Relaxed structures from a DFT study of As substituting for Si at the Σ9 (221)[1-10] symmetric tilt grain boundary in diamond-cubic Si

They can include metastable forms and reference structures, such as a clean host or a free molecule. Learned potentials proposed many of the starting structures, and made any amorphous part.

A periodic cell (AsSi203), relaxed in r2SCAN:
204
Lattice="11.549 0 0 0 11.549 0 0 0 31.0026" pbc="T T T"
Si 2.887 6.93 0.259
Si 6.736 6.93 0.26
Si 10.586 6.93 0.259
Si 0.962 5.618 0.679
Si 4.812 5.617 0.679
Si 8.661 5.617 0.679
Si 0.962 10.046 1.241
Si 4.811 10.046 1.242
Si 8.661 10.046 1.242
Si 2.887 8.785 1.65
Si 6.736 8.785 1.65
Si 10.586 8.785 1.65
Si 2.887 1.53 2.094
Si 6.737 1.53 2.094
Si 10.586 1.53 2.094
Si 0.962 0.325 2.698
Si 4.811 0.325 2.698
Si 8.661 0.325 2.698
Si 0.962 4.833 2.906
Si 4.811 4.833 2.905
Si 8.661 4.832 2.905
Si 2.886 3.539 3.331
Si 6.736 3.539 3.33
Si 10.586 3.539 3.331
Si 2.887 8.044 3.894
Si 6.736 8.043 3.894
Si 10.586 8.044 3.894
Si 0.962 6.741 4.313
Si 4.811 6.74 4.312
Si 8.662 6.74 4.312
Si 0.962 11.217 4.918
Si 4.811 11.217 4.918
Si 8.661 11.217 4.918
Si 2.887 9.935 5.305
Si 6.736 9.935 5.305
Si 10.586 9.935 5.305
Si 2.887 2.888 5.635
Si 6.737 2.887 5.635
Si 10.586 2.888 5.635
Si 0.962 1.633 6.196
Si 4.812 1.633 6.196
Si 8.661 1.633 6.196
Si 0.962 6.09 6.591
Si 4.812 6.089 6.588
Si 8.661 6.089 6.588
Si 2.887 4.792 7.027
Si 6.736 4.792 7.026
Si 10.586 4.792 7.027
Si 2.887 9.305 7.551
Si 6.736 9.305 7.551
Si 10.585 9.304 7.551
Si 4.812 8.022 7.948
Si 8.661 8.023 7.948
Si 0.962 8.025 7.952
Si 0.962 0.985 8.477
Si 4.812 0.986 8.477
Si 8.66 0.986 8.477
Si 2.887 11.237 8.912
Si 6.736 11.236 8.914
Si 10.586 11.237 8.912
Si 2.886 4.145 9.309
Si 6.736 4.143 9.307
Si 10.586 4.145 9.309
Si 0.962 2.889 9.869
Si 4.811 2.889 9.869
Si 8.662 2.889 9.869
Si 0.962 7.389 10.198
Si 4.813 7.392 10.194
Si 8.659 7.392 10.194
Si 2.888 6.113 10.584
Si 6.736 6.11 10.581
Si 10.585 6.113 10.583
Si 2.892 10.583 11.188
Si 6.736 10.588 11.19
Si 10.581 10.583 11.188
Si 0.962 9.294 11.598
Si 4.816 9.282 11.605
Si 8.657 9.282 11.605
Si 0.962 2.242 12.175
Si 4.812 2.241 12.176
Si 8.661 2.241 12.176
Si 2.886 0.944 12.588
Si 6.736 0.945 12.6
Si 10.586 0.943 12.588
Si 2.884 5.46 12.803
Si 6.736 5.451 12.799
Si 10.589 5.46 12.803
Si 0.962 4.255 13.407
Si 4.811 4.254 13.407
Si 8.662 4.254 13.407
Si 0.962 8.499 13.824
Si 4.819 8.539 13.845
Si 8.653 8.539 13.845
Si 2.9 7.284 14.276
Si 6.736 7.275 14.258
Si 10.572 7.284 14.276
Si 2.962 0.175 14.819
Si 6.736 0.155 14.821
Si 10.511 0.175 14.819
As 0.962 10.409 15.239
Si 4.832 10.378 15.248
Si 8.641 10.378 15.248
Si 0.962 4.619 15.761
Si 4.814 4.619 15.762
Si 8.659 4.619 15.762
Si 2.888 5.924 16.19
Si 6.736 5.931 16.184
Si 10.585 5.924 16.19
Si 2.889 1.506 16.75
Si 6.736 1.495 16.743
Si 10.583 1.505 16.749
Si 0.962 2.76 17.147
Si 4.816 2.759 17.147
Si 8.656 2.759 17.146
Si 4.821 10.014 17.596
Si 8.652 10.014 17.595
Si 0.962 10.041 17.661
Si 2.907 11.219 18.189
Si 6.737 11.217 18.198
Si 10.565 11.219 18.189
Si 2.893 6.713 18.411
Si 6.736 6.714 18.41
Si 10.58 6.713 18.411
Si 0.962 7.993 18.833
Si 4.814 8.009 18.835
Si 8.659 8.009 18.835
Si 0.962 3.499 19.391
Si 4.811 3.499 19.391
Si 8.662 3.499 19.391
Si 2.887 4.801 19.811
Si 6.737 4.801 19.809
Si 10.586 4.801 19.811
Si 2.886 0.326 20.414
Si 6.736 0.326 20.416
Si 10.587 0.326 20.413
Si 0.962 1.606 20.798
Si 4.813 1.607 20.8
Si 8.66 1.607 20.8
Si 0.962 8.664 21.135
Si 4.813 8.66 21.136
Si 8.66 8.66 21.135
Si 2.888 9.912 21.692
Si 6.736 9.913 21.695
Si 10.585 9.912 21.692
Si 2.887 5.455 22.086
Si 6.737 5.454 22.084
Si 10.586 5.455 22.085
Si 0.962 6.753 22.521
Si 4.812 6.753 22.522
Si 8.661 6.753 22.522
Si 0.962 2.239 23.046
Si 4.811 2.239 23.047
Si 8.662 2.239 23.047
Si 2.886 3.522 23.447
Si 6.737 3.522 23.445
Si 10.587 3.523 23.447
Si 2.887 10.561 23.973
Si 6.737 10.561 23.975
Si 10.586 10.561 23.973
Si 0.962 0.309 24.411
Si 4.812 0.309 24.412
Si 8.661 0.309 24.412
Si 0.962 7.403 24.802
Si 4.812 7.402 24.803
Si 8.661 7.402 24.803
Si 2.887 8.656 25.363
Si 6.737 8.656 25.364
Si 10.586 8.656 25.363
Si 2.886 4.155 25.692
Si 6.737 4.155 25.692
Si 10.586 4.155 25.692
Si 0.962 5.438 26.08
Si 4.812 5.437 26.08
Si 8.661 5.437 26.08
Si 0.962 0.962 26.687
Si 4.811 0.962 26.687
Si 8.661 0.962 26.687
Si 2.887 2.266 27.105
Si 6.736 2.265 27.105
Si 10.586 2.266 27.105
Si 2.887 9.31 27.667
Si 6.737 9.31 27.668
Si 10.586 9.31 27.667
Si 0.962 10.604 28.093
Si 4.812 10.604 28.093
Si 8.661 10.604 28.093
Si 0.962 6.097 28.3
Si 4.812 6.097 28.299
Si 8.661 6.097 28.299
Si 2.887 7.302 28.903
Si 6.737 7.301 28.904
Si 10.586 7.302 28.903
Si 2.886 3.01 29.348
Si 6.736 3.01 29.348
Si 10.586 3.01 29.348
Si 0.962 4.271 29.758
Si 4.811 4.27 29.758
Si 8.661 4.27 29.758
Si 0.962 11.391 30.319
Si 4.812 11.39 30.319
Si 8.662 11.39 30.319
Si 2.887 1.155 30.738
Si 6.737 1.155 30.738
Si 10.586 1.155 30.738

A periodic cell (AsSi203), relaxed in r2SCAN:
204
Lattice="11.549 0 0 0 11.549 0 0 0 31.0026" pbc="T T T"
Si 2.887 6.934 0.262
Si 6.737 6.934 0.262
Si 10.586 6.934 0.262
Si 0.962 5.621 0.681
Si 4.812 5.621 0.681
Si 8.662 5.621 0.681
Si 0.962 10.05 1.243
Si 4.812 10.049 1.243
Si 8.661 10.049 1.243
Si 2.887 8.789 1.653
Si 6.737 8.789 1.652
Si 10.586 8.789 1.652
Si 2.887 1.531 2.097
Si 6.737 1.531 2.097
Si 10.586 1.531 2.097
Si 0.962 0.328 2.701
Si 4.812 0.327 2.701
Si 8.661 0.327 2.701
Si 0.962 4.834 2.907
Si 4.812 4.834 2.907
Si 8.662 4.834 2.907
Si 2.887 3.541 3.332
Si 6.737 3.541 3.333
Si 10.586 3.541 3.332
Si 2.887 8.046 3.895
Si 6.737 8.046 3.895
Si 10.586 8.046 3.895
Si 0.962 6.742 4.312
Si 4.812 6.742 4.312
Si 8.662 6.742 4.312
Si 0.962 11.217 4.922
Si 4.812 11.216 4.921
Si 8.661 11.217 4.921
Si 2.887 9.935 5.309
Si 6.736 9.934 5.311
Si 10.586 9.935 5.309
Si 2.888 2.887 5.635
Si 6.737 2.888 5.636
Si 10.585 2.887 5.636
Si 0.962 1.636 6.196
Si 4.813 1.634 6.196
Si 8.661 1.634 6.196
Si 0.962 6.09 6.588
Si 4.813 6.091 6.588
Si 8.66 6.091 6.588
Si 2.888 4.794 7.022
Si 6.736 4.793 7.026
Si 10.585 4.794 7.022
Si 2.886 9.303 7.556
Si 6.736 9.301 7.558
Si 10.586 9.303 7.555
Si 0.962 8.02 7.953
Si 4.81 8.018 7.956
Si 8.663 8.018 7.956
Si 0.962 0.98 8.476
Si 4.813 0.987 8.476
Si 8.659 0.987 8.476
Si 2.889 11.238 8.915
Si 6.736 11.236 8.915
Si 10.584 11.238 8.915
Si 2.893 4.144 9.302
Si 6.736 4.149 9.306
Si 10.579 4.144 9.302
Si 0.962 2.904 9.845
Si 4.816 2.892 9.865
Si 8.656 2.892 9.865
Si 0.962 7.395 10.201
Si 4.81 7.391 10.206
Si 8.663 7.391 10.206
Si 2.881 6.108 10.578
Si 6.736 6.11 10.591
Si 10.591 6.108 10.578
Si 2.883 10.592 11.19
Si 6.736 10.584 11.19
Si 10.589 10.592 11.191
Si 0.962 9.288 11.61
Si 4.809 9.287 11.611
Si 8.663 9.287 11.611
Si 0.962 2.204 12.129
Si 4.819 2.242 12.164
Si 8.653 2.242 12.164
Si 6.736 0.942 12.593
Si 2.9 0.953 12.606
Si 10.572 0.953 12.606
Si 6.736 5.449 12.807
Si 2.961 5.473 12.803
Si 10.512 5.474 12.804
Si 4.83 4.235 13.419
Si 8.643 4.235 13.419
As 0.962 4.27 13.402
Si 0.962 8.539 13.848
Si 4.816 8.537 13.848
Si 8.656 8.537 13.848
Si 2.888 7.291 14.264
Si 6.736 7.276 14.26
Si 10.584 7.291 14.264
Si 2.886 0.155 14.824
Si 6.736 0.159 14.819
Si 10.586 0.155 14.824
Si 0.962 10.393 15.241
Si 4.813 10.394 15.238
Si 8.659 10.393 15.238
Si 4.821 4.623 15.762
Si 8.652 4.623 15.762
Si 0.962 4.657 15.821
Si 2.906 5.934 16.174
Si 6.736 5.931 16.182
Si 10.566 5.934 16.174
Si 2.894 1.507 16.742
Si 6.736 1.507 16.742
Si 10.579 1.507 16.742
Si 0.962 2.752 17.143
Si 4.815 2.769 17.152
Si 8.658 2.769 17.152
Si 0.962 10.026 17.597
Si 4.812 10.025 17.596
Si 8.661 10.025 17.596
Si 2.887 11.229 18.201
Si 6.736 11.229 18.2
Si 10.585 11.229 18.201
Si 2.885 6.719 18.405
Si 6.736 6.719 18.405
Si 10.587 6.719 18.405
Si 0.962 8.014 18.827
Si 4.813 8.013 18.828
Si 8.66 8.013 18.828
Si 0.962 3.514 19.388
Si 4.813 3.509 19.395
Si 8.66 3.509 19.395
Si 2.888 4.811 19.809
Si 6.736 4.812 19.812
Si 10.585 4.811 19.809
Si 2.888 0.337 20.42
Si 6.737 0.337 20.42
Si 10.585 0.337 20.42
Si 0.962 1.62 20.8
Si 4.812 1.619 20.806
Si 8.661 1.619 20.806
Si 0.962 8.665 21.133
Si 4.811 8.665 21.132
Si 8.662 8.665 21.132
Si 2.887 9.92 21.695
Si 6.737 9.919 21.694
Si 10.586 9.92 21.695
Si 2.887 5.464 22.085
Si 6.737 5.464 22.087
Si 10.587 5.464 22.085
Si 0.962 6.761 22.523
Si 4.811 6.761 22.523
Si 8.662 6.761 22.523
Si 0.962 2.252 23.048
Si 4.812 2.25 23.052
Si 8.661 2.25 23.052
Si 2.887 3.532 23.449
Si 10.586 3.532 23.449
Si 6.737 3.533 23.45
Si 2.887 10.569 23.976
Si 6.737 10.568 23.975
Si 10.587 10.569 23.976
Si 0.962 0.319 24.411
Si 4.812 0.317 24.413
Si 8.662 0.317 24.413
Si 0.962 7.41 24.805
Si 4.812 7.41 24.804
Si 8.662 7.41 24.804
Si 2.887 8.665 25.367
Si 6.737 8.664 25.366
Si 10.587 8.665 25.366
Si 2.887 4.164 25.695
Si 6.737 4.164 25.696
Si 10.587 4.164 25.695
Si 0.962 5.446 26.082
Si 4.812 5.446 26.082
Si 8.662 5.446 26.082
Si 0.962 0.97 26.688
Si 4.812 0.969 26.689
Si 8.662 0.969 26.689
Si 2.887 2.272 27.107
Si 6.737 2.272 27.107
Si 10.586 2.272 27.107
Si 2.887 9.317 27.67
Si 6.737 9.317 27.67
Si 10.587 9.317 27.67
Si 0.963 10.611 28.096
Si 4.812 10.611 28.096
Si 8.662 10.611 28.096
Si 0.962 6.103 28.302
Si 4.812 6.103 28.302
Si 8.662 6.103 28.302
Si 2.887 7.308 28.907
Si 6.737 7.308 28.907
Si 10.587 7.308 28.907
Si 2.887 3.015 29.35
Si 6.737 3.015 29.351
Si 10.586 3.015 29.35
Si 0.962 4.275 29.759
Si 4.812 4.275 29.759
Si 8.662 4.275 29.759
Si 0.963 11.397 30.322
Si 4.812 11.396 30.322
Si 8.662 11.396 30.322
Si 2.888 1.16 30.741
Si 6.737 1.16 30.741
Si 10.587 1.16 30.741

A periodic cell (Si204), relaxed in r2SCAN:
204
Lattice="11.549 0 0 0 11.549 0 0 0 31.0026" pbc="T T T"
Si 2.886 6.934 0.262
Si 6.736 6.934 0.262
Si 10.585 6.934 0.262
Si 0.961 5.621 0.681
Si 4.811 5.621 0.681
Si 8.661 5.621 0.681
Si 0.961 10.05 1.241
Si 4.811 10.05 1.241
Si 8.661 10.05 1.241
Si 2.886 8.789 1.651
Si 6.736 8.789 1.651
Si 10.585 8.789 1.651
Si 2.886 1.533 2.094
Si 6.736 1.533 2.095
Si 10.586 1.533 2.095
Si 0.962 0.328 2.699
Si 4.811 0.328 2.699
Si 8.661 0.328 2.699
Si 0.961 4.835 2.905
Si 4.811 4.835 2.905
Si 8.661 4.835 2.905
Si 2.886 3.541 3.33
Si 6.736 3.541 3.331
Si 10.585 3.541 3.331
Si 2.886 8.046 3.893
Si 6.736 8.046 3.893
Si 10.586 8.046 3.893
Si 0.962 6.742 4.311
Si 4.811 6.742 4.311
Si 8.661 6.742 4.311
Si 0.961 11.218 4.918
Si 4.811 11.218 4.918
Si 8.661 11.218 4.918
Si 2.886 9.936 5.306
Si 6.736 9.936 5.305
Si 10.585 9.936 5.305
Si 2.886 2.887 5.633
Si 6.736 2.887 5.634
Si 10.586 2.887 5.634
Si 0.961 1.633 6.195
Si 4.811 1.633 6.195
Si 8.661 1.633 6.195
Si 0.962 6.089 6.586
Si 4.811 6.089 6.586
Si 8.661 6.09 6.586
Si 2.886 4.791 7.024
Si 6.736 4.792 7.024
Si 10.585 4.792 7.024
Si 2.886 9.303 7.551
Si 6.736 9.304 7.55
Si 10.585 9.304 7.55
Si 0.961 8.021 7.949
Si 4.811 8.021 7.949
Si 8.661 8.021 7.949
Si 0.961 0.984 8.475
Si 4.811 0.984 8.475
Si 8.661 0.984 8.475
Si 2.886 11.235 8.913
Si 6.736 11.235 8.913
Si 10.585 11.235 8.913
Si 2.886 4.143 9.304
Si 6.736 4.143 9.304
Si 10.585 4.143 9.304
Si 0.961 2.888 9.866
Si 4.811 2.888 9.866
Si 8.661 2.888 9.866
Si 0.961 7.389 10.195
Si 4.811 7.389 10.194
Si 8.661 7.388 10.194
Si 2.886 6.107 10.581
Si 6.736 6.106 10.582
Si 10.585 6.106 10.582
Si 2.886 10.583 11.188
Si 6.736 10.582 11.188
Si 10.585 10.582 11.188
Si 0.961 9.279 11.606
Si 4.811 9.279 11.606
Si 8.66 9.278 11.606
Si 0.961 2.234 12.168
Si 4.811 2.234 12.168
Si 8.661 2.234 12.168
Si 2.886 0.942 12.594
Si 6.736 0.941 12.594
Si 10.585 0.941 12.594
Si 2.886 5.447 12.8
Si 6.736 5.448 12.801
Si 10.585 5.448 12.801
Si 0.961 4.242 13.405
Si 4.811 4.242 13.405
Si 8.66 4.242 13.405
Si 0.961 8.535 13.848
Si 4.811 8.535 13.848
Si 8.661 8.536 13.849
Si 2.886 7.275 14.257
Si 6.736 7.275 14.258
Si 10.585 7.275 14.258
Si 2.886 0.154 14.819
Si 6.735 0.155 14.819
Si 10.585 0.155 14.819
Si 0.961 10.39 15.238
Si 4.811 10.39 15.237
Si 8.66 10.391 15.238
Si 0.961 4.616 15.763
Si 4.811 4.616 15.763
Si 8.66 4.616 15.763
Si 2.886 5.93 16.181
Si 6.735 5.929 16.182
Si 10.585 5.929 16.182
Si 2.886 1.5 16.743
Si 6.736 1.501 16.743
Si 10.586 1.501 16.743
Si 0.962 2.761 17.152
Si 4.811 2.761 17.152
Si 8.661 2.761 17.152
Si 0.961 10.017 17.596
Si 4.811 10.017 17.596
Si 8.66 10.018 17.596
Si 2.886 11.222 18.2
Si 6.735 11.222 18.2
Si 10.585 11.222 18.2
Si 2.886 6.715 18.406
Si 6.736 6.716 18.407
Si 10.585 6.716 18.407
Si 0.961 8.009 18.832
Si 4.811 8.009 18.832
Si 8.66 8.009 18.832
Si 0.961 3.505 19.395
Si 4.811 3.505 19.395
Si 8.661 3.504 19.395
Si 2.886 4.808 19.813
Si 6.736 4.808 19.812
Si 10.585 4.808 19.812
Si 2.886 0.332 20.419
Si 6.736 0.332 20.419
Si 10.585 0.332 20.419
Si 0.961 1.614 20.806
Si 4.811 1.614 20.806
Si 8.661 1.614 20.806
Si 0.961 8.663 21.135
Si 4.811 8.663 21.135
Si 8.661 8.663 21.135
Si 2.886 9.917 21.697
Si 6.736 9.917 21.697
Si 10.585 9.917 21.697
Si 2.886 5.461 22.088
Si 6.736 5.461 22.087
Si 10.585 5.461 22.087
Si 0.961 6.759 22.525
Si 4.811 6.759 22.525
Si 8.661 6.758 22.525
Si 0.961 2.246 23.052
Si 4.811 2.246 23.052
Si 8.661 2.246 23.052
Si 6.736 3.529 23.45
Si 10.585 3.529 23.45
Si 2.886 3.529 23.45
Si 2.886 10.566 23.977
Si 6.736 10.566 23.977
Si 10.585 10.566 23.977
Si 0.961 0.315 24.414
Si 4.811 0.315 24.414
Si 8.661 0.315 24.414
Si 0.961 7.408 24.805
Si 4.811 7.408 24.805
Si 8.661 7.408 24.805
Si 2.886 8.662 25.367
Si 6.736 8.662 25.367
Si 10.585 8.662 25.367
Si 2.886 4.162 25.695
Si 6.736 4.162 25.695
Si 10.585 4.162 25.695
Si 0.961 5.444 26.083
Si 4.811 5.444 26.083
Si 8.661 5.444 26.083
Si 0.961 0.968 26.689
Si 4.811 0.968 26.689
Si 8.661 0.968 26.689
Si 2.886 2.271 27.107
Si 6.736 2.271 27.107
Si 10.585 2.271 27.107
Si 2.886 9.316 27.67
Si 6.736 9.316 27.67
Si 10.586 9.316 27.67
Si 0.961 10.609 28.095
Si 4.811 10.609 28.095
Si 8.661 10.609 28.095
Si 0.961 6.103 28.302
Si 4.811 6.103 28.302
Si 8.661 6.103 28.302
Si 2.886 7.308 28.906
Si 6.736 7.308 28.906
Si 10.586 7.308 28.906
Si 2.886 3.015 29.349
Si 6.736 3.015 29.349
Si 10.585 3.015 29.349
Si 0.961 4.275 29.759
Si 4.811 4.275 29.759
Si 8.661 4.275 29.759
Si 0.962 11.396 30.32
Si 4.811 11.396 30.32
Si 8.661 11.396 30.32
Si 2.886 1.16 30.739
Si 6.736 1.16 30.739
Si 10.586 1.16 30.739
